DFT results

Task: estimate the LAK on r2SCAN geometries result for a Zn atom (bonded to 4 O at 1.96 to 2.02 Å) in low-density amorphous InGaZnO4 (5.24 g/cm³) (defect-free, quenched sample 4) (remark: such values missed their lab check; a learned potential made the glass; the sign means little, as η is near 1).
Answer: ⁶⁷Zn quadrupolar coupling constant C_Q 14.4 MHz

Task: estimate the r2SCAN result for a Zn atom (bonded to 4 O; 3.24 Å from the defect) at interstitial H (charge -1; as H on metal; nearest metals Zn at 1.7 Å, Zn at 1.7 Å, Zn at 2.6 Å, In at 3.0 Å and Zn at 3.1 Å) in amorphous In-Zn-O with In:Zn = 1:3 (remark: such values missed their lab check; a learned potential made the glass; usually not the lowest form at this charge; includes a lasting rearrangement of the glass).
Answer: ⁶⁷Zn quadrupolar coupling constant C_Q 20.3 MHz and ηQ 0.56

Task: estimate the HSE06 on r2SCAN geometries result for a Zn atom (bonded to 4 O; 3.05 Å from the defect) at an O vacancy (charge +2; the missing O was bonded to 1 In and 2 Zn; nearest metals In at 2.3 Å, Zn at 2.6 Å, Zn at 2.9 Å, Zn at 2.9 Å and Zn at 3.1 Å) in amorphous In-Ga-Zn oxide (In:Ga:Zn = 1:3:6) (remark: such values missed their lab check; a learned potential made the glass).
Answer: ⁶⁷Zn quadrupolar coupling constant C_Q 21.2 MHz